Q: What does HSE06 give for Cu$_2$HgSiSe$_3$S (Cm, no. 8)?
A: The calculated E$_{gap}$ is 1.1 eV.

Q: What does r2SCAN+U give for Li$_{12}$Fe$_3$Sn(HPO$_4$)$_4$(PO$_4$)$_4$ (P$\bar{1}$, no. 2) (remark: the magnetic order is undecided)?
A: The net magnetization is 0.1 μB/atom.

Task: estimate the HSE06 result for Tl7CuS8O24F8 (Cm).
Answer: volume per atom 18 Å3/atom

Task: estimate the an optimally tuned hybrid (PBE-based, with a spin-orbit correction) result for Ag$_2$HgSI$_2$ (Cmc2$_1$, no. 36).
Answer: calculated direct–fundamental bandgap difference (optimally tuned hybrid functional) 0.02 eV

Q: What does r2SCAN give for HfW$_{15}$Ru$_{48}$ (Fmm2, no. 42)?
A: The shear modulus G is 165 GPa and the E-modulus is 424 GPa.

Task: estimate the r2SCAN result for Li$_7$AsN$_4$ (P$\bar{4}$3m, no. 215).
Answer: volume per atom 9 Å3/atom

Q: What does r2SCAN give for RaSrNb$_4$N$_8$ (P$\bar{3}$1m, no. 162)?
A: The volume per atom is 17 Å3/atom.

Task: estimate the HSE06 result for Ti$_2$SnO$_6$ (P4$_2$/mnm, no. 136).
Answer: smallest vertical energy difference, up to 5 eV, between the electron band and the next band near the conduction band edge in HSE06 0.47 eV

Task: estimate the r2SCAN result for Sr$_2$TeF$_2$ (P$\bar{3}$m1, no. 164).
Answer: formation enthalpy -3.2 eV atom⁻¹

Q: What does r2SCAN give for PuGa$_4$ (Imma, no. 74)?
A: The formation enthalpy is -0.4 eV atom⁻¹.

Task: estimate the r2SCAN result for Y$_3$Si$_2$(111) surface (P4/mbm, no. 127).
Answer: work function Φ 3.7 eV

Q: What does PBEsol give for Sc$_2$OsRh (Fm$\bar{3}$m, no. 225)?
A: The crystal density is 9.90 g/cm3, the energy above the lowest-energy combination of other phases is 23 meV/atom and the density of states at the Fermi level is 0.48 per eV per atom.

Experimentally, MgSiO3 (Pbcn) has a bulk modulus of 112 GPa (protoenstatite, 298 K, adiabatic).
Q: What does r2SCAN give for MgSiO$_3$ (Pbcn, no. 60)?
A: The compression modulus is 116 GPa.

Task: estimate the r2SCAN0 result for Ca$_2$BiO$_2$(AsO$_4$) (Cmc2$_1$, no. 36).
Answer: calculated lowest direct bandgap 5.60 eV, crystal density 5.25 g/cm3 and energy above the lowest-energy combination of other phases -23 meV/atom

Q: What does r2SCAN give for V$_7$Os (I4/mmm, no. 139)?
A: The volume per atom is 13 Å3/atom.

Q: What does r2SCAN give for Ta4Os (R-3m)?
A: The formation enthalpy is -0.3 eV atom⁻¹.

Task: estimate the r2SCAN+rVV10, against HSE06's band edges result for F at an interstitial site ($\mathrm{F_{i}}$) in Mg$_2$HgTe$_3$ (Cc, no. 9).
Answer: donor depth below E$_c$ 1.64 eV, E$_A$ − E$_V$ 0.44 eV and depth of the deepest CTL from the closest band edge 0.44 eV

Task: estimate the derived from a search for surface states (r2SCAN) result for CaGa4O7 (C2/c) (remark: may differ on a face or cut of like energy).
Answer: surface-to-bulk band gap ratio (semilocal DFT) 86 %

Experimentally, SrHfO3 (perovskite) has a density of 7.74 g/cm³ (from unit-cell volume).
Task: estimate the r2SCAN result for tetragonal SrHfO3 (I4/mcm).
Answer: crystal density 7.63 g/cm3, energy above the lowest-energy combination of other phases 7 meV/atom and crystal binding energy relative to isolated atoms 6.98 eV atom⁻¹

Q: What does r2SCAN+rVV10 give for KTmBr$_4$(110) surface (C2/c, no. 15) (remark: 4f levels left out)?
A: The ionisation energy is 6.9 eV.

Task: estimate the PBEsol result for La2Pd6P3 (P-62m).
Answer: calculated E$_{gap}$ 0.0 eV

Q: What does the study of a defect (r2SCAN, along one configuration coordinate) give for a Sc atom occupying a Nb lattice site ($\mathrm{Sc_{Nb}}$) in Li$_2$TaNbO$_6$ (R3, no. 146)?
A: The full width at half maximum of the defect emission at room temperature is 0.74 eV and the total Huang-Rhys (HR) factor of the defect centre is 24.7.

Task: estimate the PBEsol result for Zr$_2$TiN$_3$ (Immm, no. 71).
Answer: compression modulus 271 GPa

Task: estimate the r2SCAN+rVV10 result for ZrNi$_3$As$_2$(401) surface (C2/m, no. 12) (no spin).
Answer: surface energy per unit area 1.5 J/m²